First-principles data

We ran scalar-relativistic LDA on an isolated pair of neutral Al and Rh atoms (lowest electronic state found, spin-unrestricted) (remark: unlike r2SCAN's) and found that its N_α − N_β at R = 0.4 Å is 0.00, its N_α − N_β at R = 0.45 Å is 0.00 and its N_α − N_β at R = 1 Å is 0.00.
When a defect pair of Si replacing Hf and N replacing O in m-HfO2 (charge +2, spin 1/2, on the O site with 3 Hf at a mean 2.08 Å, about C1 symmetry, nucleus: Hf with 6 O at 2.04 to 2.24 Å and 1 N at 2.22 Å, 2.22 Å from the atom with the most spin) is calculated with HSE (remark: the isotropic part lacks core polarization), the principal component of A(¹⁷⁷Hf) with the smallest absolute value is -9.73 MHz, the hafnium-177 hyperfine interaction tensor eigenvalue with the middle absolute value is -10.1 MHz and the ¹⁷⁷Hf A-tensor eigenvalue of largest magnitude is -11.8 MHz.
When gaseous Hf(NH2)2⁻ (doublet, anion of: diamidohafnium) is calculated with ωB97X-D3(BJ) (remark: more diffuse functions might bind the anion more), the Hf Hirshfeld charge is -0.32 e, the Hirshfeld charge per amido ligand is -0.34 e, the spin population (Hirshfeld) of the hafnium atom is 0.99 and the sum of Hirshfeld atomic spin populations within each NH2 ligand is 0.00.
We ran PBEsol ΔSCF on r2SCAN+rVV10 geometries on an O atom (in CHO2; bonded to C, and to Zr of the surface; one of 2 alike) of reacted HCOOH (split into CHO2 (on Zr) and H (on O)) on hydroxylated m-ZrO2(-111) at a bridging OH coverage of 4.5 nm⁻² (adsorbed at an areal density of 0.75/nm²) (remark: its lab check passed, but had no case like this; other products may be lower) and found that its O 1s XPS binding energy referred to the vacuum level of the surface before adsorption and calibrated to a single measured peak is 537.17 eV and its oxygen 1s core-electron binding energy shift (ΔCEBE) from the same level in the substrate is 2.34 eV.
We ran HISS on the C interstitial in β-N4Si3 (No. 176) (net spin moment: 1 μB for charge +3, 0 μB for charge +2, metastable defect configuration for charge +2) (remark: such values missed their lab check) and found that its lattice relaxation energy in charge state +3, starting from the relaxed structure of charge state +2 is 1.74 eV, its S (q = +3, from the q = +2 geometry) is 24, its effective harmonic phonon energy of the q = +3 potential energy curve in the +3/+2 configuration coordinate diagram is 69 meV, its lattice relaxation energy in charge state +2, starting from the relaxed structure of charge state +3 is 1.70 eV, its S (q = +2, from the q = +3 geometry) is 20 and its effective harmonic phonon energy of the q = +2 potential energy curve in the +3/+2 configuration coordinate diagram is 81 meV.
When single Na atom on unsupported graphene with a six-carbon hole (one ring) functionalized with F, one per rim atom on all 6 rim atoms is calculated with RPBE on r2SCAN+rVV10 geometries (remark: not checked against measurements; leaving the opening costs more), the energy barrier for passing through the monolayer from the landing site is 0.38 eV.
We ran ωB97M-V/C-PCM//B3LYP-D4 with no outer waters on the displacement of 2 H2O from aqueous [Ni(C2O4)(H2O)4] by C2O4²⁻ to form [Ni(C2O4)2(H2O)2]²⁻ (ligand, in any protonation state: oxalate) (remark: the same calculation in ωB97M-V/SMD missed its lab check) and found that its log stability constant (log₁₀ K) at 25 °C is 14.3.
We ran RPBE on diffusion of host Ti atoms along the [1-210](10-12) STGB of HCP titanium (remark: the same calculation in r2SCAN missed its lab check) and found that its Ti self-interstitial E_m ∥ [1-210] is 0.17 eV and its Ti self-interstitial E_m ∥ [10-1-1] is 0.45 eV.